Calculated properties

CuLaSr2 (P4mm, tetragonal), on the lattice of Ca2LaCu by DFT (LDA) → D(E) averaged from about 0.2 eV below to about 0.2 eV above EF 1.222 states/eV per atom, average Fermi velocity 2.526 10⁵ m/s
Rh3Sb (Pm-3m, cubic) by DFT (r2SCAN) → D(E) averaged from about 0.2 eV below to about 0.2 eV above EF 0.459 states/eV per atom, average Fermi velocity 3.764 10⁵ m/s
Ge4HfV (C2/m, monoclinic) by DFT (LDA) → D(E) averaged from about 0.2 eV below to about 0.2 eV above EF 0.508 states/eV per atom
Ga4PBi3 (R3m) by EV93 → D(E) averaged from about 0.2 eV below to about 0.2 eV above EF 0.088 states/eV per atom